Calculated properties

MoHf2As6 [C222] by PET-OMAD-S (machine-learned potential) (remark: without LO-TO splitting) -> highest zone-center phonon 215 cm-1
CaAs2O4 [I4/mmm] by DFT-PBEsol (remark: without LO-TO splitting) -> highest zone-center phonon 841 cm-1
Cd4AuIrBa2 [Amm2] by SevenNet-l3i5 (machine-learned potential) (remark: without LO-TO splitting) -> highest zone-center phonon 130 cm-1
ordered Ga0.5Al0.5P0.75Sb0.25 [R3m] by GFN1-xTB (tight binding) (remark: without LO-TO splitting) -> highest zone-center phonon 454 cm-1
NiBiO3 [R3c] by PET-OMAD-S (machine-learned potential) (remark: without LO-TO splitting) -> highest zone-center phonon 546 cm-1
Al2ZnMg2 [P2/m] by DFT-PBEsol (remark: without LO-TO splitting) -> highest zone-center phonon 324 cm-1
Mg2PdIr2MnTi2 [P-4m2] by PET-OMat-S (machine-learned potential) (remark: without LO-TO splitting) -> highest zone-center phonon 329 cm-1
CoAlF6 [R-3] by PET-OMat-S (machine-learned potential) (remark: without LO-TO splitting) -> highest zone-center phonon 629 cm-1
ordered CdS0.6Te0.4 [Imm2] by PET-OMat-S (machine-learned potential) (remark: without LO-TO splitting) -> highest zone-center phonon 273 cm-1
NiIr3 [P4/mmm] by PET-OMat-S (machine-learned potential) (remark: without LO-TO splitting) -> highest zone-center phonon 243 cm-1
Hg3Cd3Se2Te4 [Cm] by MACE-MPA-0 (machine-learned potential) (remark: without LO-TO splitting) -> highest zone-center phonon 156 cm-1
NiPtCa2O6 [R-3] by MACE-MPA-0 (machine-learned potential) (remark: without LO-TO splitting) -> highest zone-center phonon 602 cm-1
Ni5Pt2Fe3 [P4/mmm] by SevenNet-l3i5 (machine-learned potential) (remark: without LO-TO splitting) -> highest zone-center phonon 326 cm-1
InCo2Ge [Fm-3m] by BEEF-vdW (remark: without LO-TO splitting) -> highest zone-center phonon 202 cm-1
Ru3WNbTi [P4mm] by PET-MAD-S 1.6 (machine-learned potential) (remark: without LO-TO splitting) -> highest zone-center phonon 283 cm-1
PtSnS4 [P-4m2] by PET-OMat-S (machine-learned potential) (remark: without LO-TO splitting) -> highest zone-center phonon 342 cm-1
FeMg6Ge2 [P-62m] by MACE-MPA-0 (machine-learned potential) (remark: without LO-TO splitting) -> highest zone-center phonon 246 cm-1
Cs2KIrO6 [Fm-3m] by MACE-MPA-0 (machine-learned potential) (remark: without LO-TO splitting) -> highest zone-center phonon 741 cm-1
GaLuO3 [Pm-3m] by MACE-MPA-0 (machine-learned potential) (remark: without LO-TO splitting) -> highest zone-center phonon 749 cm-1
Al2Cu2Ca2Ba [R-3m] by MACE-MPA-0 (machine-learned potential) (remark: doubtful: it relaxed to a cell whose proportions differ from the given one's by over 8%; without LO-TO splitting) -> highest zone-center phonon 235 cm-1
BaZn2Si [P63/mmc] by PET-MAD-S 1.6 (machine-learned potential) (remark: without LO-TO splitting) -> highest zone-center phonon 246 cm-1
Cu4RhTi [F-43m] by SevenNet-l3i5 (machine-learned potential) (remark: without LO-TO splitting) -> highest zone-center phonon 419 cm-1
PbCu7 [Fm-3m] by GFN1-xTB (tight binding) (remark: without LO-TO splitting) -> highest zone-center phonon 174 cm-1
AlAu6Zr [P4/mmm] by DFT-HSE06 (remark: without LO-TO splitting) -> highest zone-center phonon 184 cm-1